First-principles data

## layered perovskite Nd₂Ti₂O₇, temperature: 300
r2SCAN+U results
lattice thermal conductivity along the most conductive direction at room temperature (BTE, r2SCAN+U): 3.65 W/mK
r2SCAN+U BTE mean phonon thermal conductivity at room temperature neglecting phonon-isotope scattering: 2.97 W/mK
four-phonon contribution to the total scattering rate of heat-carrying phonons at room temperature (BTE, r2SCAN+U): 5.8 %
phonon mean free path at 50% cumulative lattice thermal conductivity at room temperature (BTE, r2SCAN+U): 42.3 nm
κ_ph,a (300 K, r2SCAN+U BTE): 3.65 W/mK
r2SCAN+U phonon thermal conductivity in the b direction at room temperature from the Boltzmann transport equation: 3.21 W/mK